Simulation summary

Mg2Cd4Zn2PTe7 (R3m), middle pair by DFT (PBEsol) (remark: doubtful: the reference from which the result counts may be unsound) -> defect–defect interaction energy (negative if attractive) -0.181 eV
silver mercury tin selenide (Ag<sub>2</sub>HgSnSe<sub>4</sub>) (Pmn2<sub>1</sub>, no. 31), cadmium-for-mercury substitution (Cd<sub>Hg</sub>), substitution level 1/4 by r2SCAN meta-GGA -> ΔE<sub>sub</sub> -1.0 eV
InPd4BiSb2 (Imm2) by r2SCAN meta-GGA -> mass density 9.870 g cm⁻³, average nearest-neighbor distance ⟨d<sub>NN</sub>⟩ 2.730 Å, length of lattice vector a 4.135 Å, lattice parameter b 11.48 Å, c-axis lattice parameter 7.040 Å, mean Sb–neighbor distance (6 nearest neighbors) 2.753 Å
LaCuNiGe2 (P4/nmm), (100) surface, 8.4 Å film by r2SCAN+rVV10 -> calculated electronic band gap 0.0 eV
La<sub>6</sub>SnBi intermetallic (P4/mmm, no. 123), magnesium-for-tin substitution (Mg<sub>Sn</sub>), substitution level 1/4 by r2SCAN meta-GGA -> length of lattice vector a 5.066 Å, c-axis lattice parameter 10.14 Å, average nearest-neighbor distance at the 12-coordinate dopant site 3.643 Å, volumetric strain based on volume per atom 0.721 %
(11-20)-oriented BaSbAsO<sub>6</sub> surface (P312, no. 149), 5.1 Å slab by r2SCAN meta-GGA -> E<sub>vac</sub> − E<sub>CBM</sub> 4.0 eV
(0 1 0)-oriented ordered Ga<sub>0.2</sub>Al<sub>0.8</sub>P<sub>0.4</sub>Sb<sub>0.6</sub> surface (Cm, no. 8), 6.2 Å slab by HSE06 hybrid DFT -> calculated electronic band gap 0.7 eV
IrCo<sub>3</sub>Ni intermetallic (R3m, no. 160), (11-20) surface plane, 6.4 Å slab by DFT (PBEsol) -> total magnetic moment per atom 1.2 Bohr magnetons per atom